Computed values

With HSE06@PBE, we obtain for a 2D slab of ZrPbBr6 (under an in-plane biaxial strain of -1.5%) a theoretical band gap of 4.0 eV. With LAK, we obtain for Co6NbTa [P-6m2, no. 187] a theoretical band gap of 0.0 eV. Calculations on a 2D slab of W3MoSe6Te2 (uniaxial strain ε_yy = +2%, y in-plane and ⊥ shortest lattice vector) with HSE06@PBE yield a theoretical band gap of 1.8 eV. Calculations on SnIn2CuAu4 [Pmm2, no. 25] (at a pressure of 16 GPa) with PBE+D3(BJ) yield a theoretical band gap of 0.0 eV. Calculations on Li2O [Fm-3m, no. 225] (biaxially strained by +1.6% in the (111) plane) with GW (G₀W₀@PBE) yield a theoretical band gap of 7.2 eV. Measurements on unstrained Li2O (Fm-3m) find a band gap of 8.0 eV (single crystal). With PBE, we obtain for Y4AsO4Cl [P2/m, no. 10] (-1% uniaxial strain parallel to [010]) a theoretical band gap of 0.8 eV. Calculations on CaMnBiBr [Pmm2] with r2SCAN (remark: not the ground state) yield a theoretical band gap of 0.0 eV. With HSE06@PBE, we obtain for AlBN2 [P-3m1, no. 164] (at a pressure of 3 GPa) a theoretical band gap of 3.1 eV. Calculations on K2Si2O5 [I4_1/a, no. 88] with PBE yield a theoretical band gap of 4.5 eV. Calculations on Al2Ga3InN6 [P3m1, no. 156] (biaxially strained by +2.4% in the (0001) plane) with HSE06@PBE yield a theoretical band gap of 2.0 eV. With HSE06@PBE, we obtain for H2ZnSO5 [P-1, no. 2] (biaxially strained by -3.6% in the (100) plane) a theoretical band gap of 6.8 eV. With PBE, we obtain for NbZrHf2N4 [Cmmm, no. 65] a theoretical band gap of 0.0 eV.